Calculated properties

Task: estimate the r2SCAN result for substitutional S on the Rh site at the Σ3 (112)[1-10] symmetric tilt grain boundary of CsCl-type RhAl (solute at the Rh site with the most free volume, 1 atom per 0.87 nm²) (remark: not checked against measurements).
Answer: impurity segregation energy with respect to a substitutional lattice site in bulk RhAl (negative if bound) -0.92 eV

Q: What does DD-RSH-CAM give for B_As in ordered AlSb0.125As0.875 (space group F-43m, #216) (ordered alloy, Wyckoff position 4b, coordinated by 4 Al at an average distance of 2.48 Å) (remark: may be too deep)?
A: The (-/2-) double acceptor level above the valence band is 0.67 eV and the (-/2-) double acceptor level below the conduction band is 1.12 eV.

Task: estimate the HSE06 result for the Va_O–La_Zr center in ordered Hf0.5Zr0.5O2 (space group Pc, #7) (1Hf+2Zr-coordinated O site (mean 2.11 Å), net spin polarization 1 μB in the +2 charge state and 0 μB in the +1 charge state) (remark: the host also self-traps holes; such barriers missed their lab check, and real ones can be far lower).
Answer: classical barrier for hole capture at charge state +1 (configuration-coordinate diagram) 0.11 eV

Q: What does rev-vdW-DF2 give for NiHCl on the Al-terminated (10-11) surface of Ni2Al3?
A: The shortest Ni–Al bond length between adsorbate and surface is 2.33 Å, the shortest Cl–Al bond length between adsorbate and surface is 2.29 Å, the shortest H–Al bond length between adsorbate and surface is 1.79 Å, the r(Ni–Cl) within the adsorbate is 2.37 Å and the r(Ni–H) within the adsorbate is 1.62 Å.

Task: estimate the HSE06 result for the Ta_Hf–La_Hf center in monoclinic HfO2 (space group P2_1/c, #14) (charge -1, spin 1/2, about C1 symmetry, nucleus: Hf with 7 O at 2.06 to 2.26 Å, 3.41 Å from the atom with the most spin) (remark: hardly checked against measurements for such a metal; the isotropic part lacks core polarization).
Answer: ¹⁷⁷Hf Fermi contact hyperfine interaction 8.02 MHz and ¹⁷⁷Hf anisotropic hyperfine parameter b (A∥ = a + 2b) 0.29 MHz

Q: What does binary-encounter-Bethe (BEB) theory on G0W0 levels//ωB97X-D3(BJ) give for gaseous SnCl3(NHMe) (name: trichloro(methylamido)tin) (remark: not checked against measurements)?
A: The electron energy at which the ionization cross section peaks is 70 eV.

Task: estimate the ωB97X-D3(BJ) result for Al(C2H5)2(OH) + H2O → Al(C2H5)(OH)2 + C2H6 (gas-phase protonolysis).
Answer: molar activation entropy from infinitely separated reactants along the singlet reaction path at 1 bar and 298 K -155.2 J/(mol K) and zero-point energy correction to the activation enthalpy from separated reactants (singlet pathway) 0.4 kJ mol⁻¹

Q: What does r2SCAN-D4//ωB97X-D3(BJ) give for TaH(CH3)3Cl + SiH4 → TaH2(CH3)3 + SiH3Cl (gas-phase ligand exchange) (remark: not checked against measurements; the saddle lies below the separated products)?
A: The ΔH‡(298 K) relative to separated reactants on the singlet surface is 81.0 kJ mol⁻¹.

Q: What does r2SCAN on r2SCAN+rVV10 geometries give for a surface O atom (bonded to Zn, and to Si of the adsorbate; 0.1 Å above the adsorbate-free surface's top heavy atom) beside the adsorbed product of the step O-H* + SiH3(NiPr2) → O-SiH3* + HNiPr2 on hydroxylated wz-ZnO(0001) (5.6 μ-OH nm⁻²) (surface concentration Γ = 0.92 nm⁻²) (remark: the slab has an unscreened polarization field; the product may have lower forms)?
A: The Bader charge on O in the ground state is -1.51 e and the Bader charge on core-ionised O, counting the hole's positive charge is -0.91 e.

Q: What does PBEsol ΔSCF on r2SCAN+rVV10 geometries give for an N atom (in C4H13N2O3Si; bonded to 2 C and Si; one of 2 alike) of the adsorbed product of the step O-SiH(NMe2)2* + O3 → O-SiH(NMe2)(NMeCH2-OOOH)* (earlier: SiH(NMe2)3 binds at O-H and loses NMe2 as HNMe2) on silanol-terminated SiO2 (α-cristobalite, (101) face) with 4.9 single ≡Si–OH sites per nm² (surface concentration Γ = 0.61 nm⁻²) (remark: its lab check passed, but had no case like this; the product may have lower forms)?
A: The N 1s BE (vs. E_vac of the adsorbate-free surface, one-point calibration to experiment) is 404.73 eV.

Task: estimate the r2SCAN ΔSCF on r2SCAN+rVV10 geometries result for a Cl atom (in BCl2; bonded to B) of the adsorbed product of the step BCl3 → BCl2* + Cl* on bare Al(111) (coverage 0.91 per nm²) (remark: its lab check passed, but had no case like this; the product may have lower forms).
Answer: binding energy of the Cl 2p3/2 photoemission line (zero at the Fermi level, calibrated using one measured line) 198.90 eV

Q: What does r2SCAN+rVV10 give for the band of the symmetric Si-Cl stretch of Cl bonded to Si (mixed with the Si-Si stretch of Si bonded to three Cl and Si; the highest in wavenumber of 3 such; one mode per cell) at the reacting site before the step O-H* + O-Si(SiCl3)Cl2* → (O)2Si(SiCl3)Cl* + HCl (earlier: Si2Cl6 binds at O-H and loses Cl as HCl; SiCl3 = trichlorosilyl) on amorphous InGaZnO4 with 6.9 OH per nm² (1.2 nm² cell) (remark: not checked against measurements; one small patch, and a learned potential made the glass)?
A: The out-of-plane IR intensity per cell is 4.1 km/mol.

Q: What does r2SCAN give for the Va_P–Si_In center in zinc blende InP (space group F-43m, #216) (defect charge 0, Cs point symmetry)?
A: The Si–P separation averaged over 3 neighbours of the defect's silicon atom (64-site supercell, single-k-point sampling) is 2.370 Å and the net integrated spin magnetization is 0 Bohr magnetons.

Q: What does r2SCAN give for Sb substituting for W in amorphous Ni55W45 (site-averaged) (remark: not checked against measurements; a learned potential made the glass; only 1 site gave a value; sites were chosen for an easy hop of the host's atom)?
A: The migration barrier into a neighboring W vacancy is 0.28 eV.

Q: What does rev-vdW-DF2 give for SiCl4 on Ni/Si-terminated NiSi(111) with 1.9 Me-amd nm⁻² preadsorbed (1.54 nm² cell, Me-amd: N,N'-dimethylacetamidinate) (remark: the search may have missed a lower arrangement of the layer)?
A: The largest Cl-Si bond length inside the adsorbate is 2.04 Å.

Q: What does HSE06 give for Rh_Mg in MgO (space group Fm-3m, #225) (overall spin moment 0 μB when the defect charge is +1, 1 μB when it is 0) (remark: from an extrapolated curve; such barriers missed their lab check, and real ones can be far lower)?
A: The classical barrier for electron capture at charge state +1 (configuration-coordinate diagram) is 0.19 eV.

Task: estimate the rev-vdW-DF2 result for the band of the symmetric N-H stretch of NH2 bonded to Mo and N (one mode per cell) at the reacting site after the step N2H4 → NHNH2* + H* (N2H4 dissociates at a bond to H) on bare Mo(110) (1.1 nm² cell) (remark: the product may have lower forms).
Answer: average bond length for the stretching mode 1.031 Å

Task: estimate the LAK on r2SCAN geometries result for an O atom (bonded to 3 Ga; to 2 Ga without the defect; 2.74 Å from the defect) at an O vacancy holding one H (charge +1; as H on metal; the missing O was bonded to 3 Ga; nearest metals Ga at 1.7 Å, Ga at 1.9 Å, Ga at 2.4 Å, Ga at 3.6 Å and Ga at 3.8 Å) in a-In–Ga–Zn–O with cation ratio In:Ga:Zn = 1:4:1 (remark: such values missed their lab check; a learned potential made the glass).
Answer: oxygen-17 quadrupolar coupling C_Q 4.92 MHz

Q: What does r2SCAN+rVV10 give for a surface Si atom (bonded to H, 2 Si and Ge, and to B of the adsorbate; 0.2 Å below the adsorbate-free surface's top heavy atom) beside intact adsorbed BH3 on Si0.5Ge0.5(100)-(2×1) with the dangling bond of every dimer atom saturated by one H (surface concentration Γ = 0.82 nm⁻²) (remark: one random arrangement of the alloy)?
A: The Si–H bond length is 1.64 Å, the shortest Si–Si bond length is 2.34 Å, the upper end of the Si–Si bond-length range is 2.35 Å, the Si–Ge bond length is 2.49 Å and the distance from surface Si to the bonded B atom of the adsorbate is 2.23 Å.

Task: estimate the r2SCAN result for a Zn atom (bonded to 5 O; to 4 O without the defect; 3.97 Å from the defect) at interstitial H (charge -1; as H on metal; nearest metals Zn at 1.7 Å, In at 1.9 Å, Zn at 2.2 Å, Zn at 3.3 Å and Zn at 3.3 Å) in a-In–Ga–Zn–O with cation ratio In:Ga:Zn = 5:1:6 (remark: such values missed their lab check; a learned potential made the glass; usually not the lowest form at this charge; the sign means little, as η is near 1).
Answer: ⁶⁷Zn quadrupole coupling constant (C_Q) 18.7 MHz and η (EFG) 0.98

Q: What does r2SCAN-D4/SMD//B3LYP-D4 give for the aqueous reaction H3PO4 + Ga(OH)2(NHGaF2(H2O))(H2O) → P(O)(OH)2(OGaF2(H2O)) + Ga(OH)2(NH2)(H2O) (1 M undissociated species in pure water, implicit solvent only) (remark: checked against only a few measurements)?
A: The ΔG_rxn at 25 °C is -30.1 kJ mol⁻¹.

Q: What does LDA on rescaled PBEsol geometries give for the solute Co on the (111) surface of Pt (space group Fm-3m, #225) (unreconstructed stepped (332) surface, 12.8 Å wide terraces, close-packed B steps with triangular microfacets, one first-layer Pt at the step bottom replaced by Co every 8.3 Å along the step)?
A: The Co site moment, m(Co) is 2.0 Bohr magnetons.

Task: estimate the HSE06-D3(BJ)//r2SCAN+rVV10 result for the reaction Ga* + 3 F* + C2H6(g) → Ga vacancy + GaF2(C2H5)(g) + HF(g) at a top Ga atom (originally bonded to 5 F) on amorphous-state GaF3 (in-plane supercell area: 1.39 nm2) (remark: r2SCAN+rVV10 missed its lab check on which materials etch; one site of one small amorphous model).
Answer: overall reaction energy per atom removed 3.28 eV

Task: estimate the r2SCAN result for Sc on Al's site at the threading screw (c-type) dislocation in AlN (space group P6_3mc, #186) ([0001] Burgers vector, [0001] line, energetically preferred core among those found, defect–defect distance along the line 10.0 Å) (remark: not checked against measurements).
Answer: Fermi level above the bulk VBM at which the defect at the core changes between charge states 0 and -1 3.00 eV

Q: What does PBEsol give for ZrO2, tetragonal, S.G. P42/nmc, N on 3.12% of anion sites, compensating O vacancies on 1.56% of O sites (lattice-matched to the (001) plane of the polar phase at -2% biaxial strain, in its own lowest-energy orientation, Zr32O61N2 supercell) (remark: the same calculation in r2SCAN+rVV10 missed its lab check)?
A: The energy relative to the polar orthorhombic Pca2_1 film is 1.0 meV per formula unit.

Q: What does r2SCAN give for extra O atom at an interstitial site near the amorphous HfO2/amorphous In3GaZn2O8 interface (0.8 Å into the amorphous HfO2 from interface 2, bonded to 3 Hf + 1 Zn at charge 0, bonded to 3 Hf + 1 Zn at charge -2, Fermi level at the VBM of amorphous In3GaZn2O8, against O2 molecules) (remark: one site in one model; not checked against measurements)?
A: The defect formation energy E_f for q = 0 is 0.71 eV, the defect formation energy E_f for q = -1 is 1.76 eV and the defect formation energy E_f for q = -2 is 2.64 eV.

Task: estimate the PBEsol on HSE06 geometries result for an N vacancy (charge +3; 3.7 Å into the amorphous Si3N4 from the interface at the N face (000-1) of Al0.25Ga0.75N; nearest its centre are Si at 2.7 Å, N at 2.7 Å and N at 2.8 Å) in a stack of Si3N4 on the polar faces of Al0.25Ga0.75N (remark: atoms' shifts narrowly missed their lab check; one small model of the interface; includes a wider rearrangement of the stack; atoms move off their sites; a bond of the stack has broken).
Answer: initial-state N 1s core-electron binding energy shift (ΔCEBE) induced by the defect on one atom lying 3.5 Å from its centre, the lower in value of 2 classes at that radius 0.78 eV, initial-state contribution to the defect-induced N 1s binding-energy shift ΔE_B of an individual atom 3.5 Å from the defect center (algebraically higher of 2 distinct shifts at that distance) 1.29 eV, defect-induced initial-state N 1s CLS of a single atom at 3.6 Å from the centre of the defect 0.94 eV and defect-induced initial-state N 1s CLS of a single atom at 3.7 Å from the centre of the defect 0.71 eV

Task: estimate the TASK result for oxygen vacancy near the HfO2/GaN(0001) interface (3.3 Å inside the a-HfO2 layer, measured from interface 1 with the Ga-face (0001) of GaN, site bonded to 4 Hf atoms) (remark: one site in one model; not converged with the cell's size; the same calculation in HSE06 missed its lab check).
Answer: disproportionation energy U_eff for 2 D^q → D^(q+1) + D^(q−1), q = 0 1.16 eV and disproportionation energy U_eff for 2 D^q → D^(q+1) + D^(q−1), q = -1 -0.61 eV

Task: estimate the PBEsol on r2SCAN geometries result for Zn_Ru in RuTi (space group Pm-3m, #221) (remark: not checked against measurements).
Answer: solution energy of Zn relative to bulk Zn and bulk Ru 1.34 eV

Q: What does RPBE//rev-vdW-DF2 give for the reaction Zr(N(CH3)2)3(Cp)* + H* → Zr(N(CH3)2)2(Cp)* + HN(CH3)2* on Al-terminated D023-ZrAl3(110) (remark: the saddle is only one stage's, and another may be higher; DFT didn't follow the whole path)?
A: The energy barrier measured from the isolated adsorbed reactants is 1.31 eV.

Task: estimate the PBEsol on rescaled r2SCAN geometries result for F trapped at a vacancy of Zr in ZrC (space group Fm-3m, #225) (5 Zr and 2 C around the F atom, C of the host moved out of lattice position) (remark: not checked against measurements; the lone vacancy reconstructs, with host C displaced off the lattice sites).
Answer: interstitial F–vacancy binding energy without zero-point correction (positive = attractive) 4.27 eV and F–vacancy binding energy (relative to interstitial F, positive for attraction, with r2SCAN ZPE correction) 4.28 eV

Q: What does r2SCAN molecular dynamics give for a recoiling Ga atom in GaN (space group P6_3mc, #186) (WZ, 4 bonds to N, 192-atom cell, 0 K, knock-on ≈3° off [0001], 3° from head-on with a bonded atom, impact parameter b = 0.1 Å to N 1.9 Å ahead, E_PKA = 42.8 eV, single run)?
A: The distance of the primary knock-on atom (PKA) from its initial position at 58.2 fs is 2.10 Å, the distance of the primary knock-on atom (PKA) from its initial position at 86.02 fs is 1.89 Å, the distance of the primary knock-on atom (PKA) from its initial position at 129.56 fs is 1.43 Å, the distance of the primary knock-on atom (PKA) from its initial position at 195.35 fs is 0.05 Å, the distance of the primary knock-on atom (PKA) from its initial position at 290.55 fs is 1.07 Å and the distance of the primary knock-on atom (PKA) from its initial position at 434.49 fs is 0.36 Å.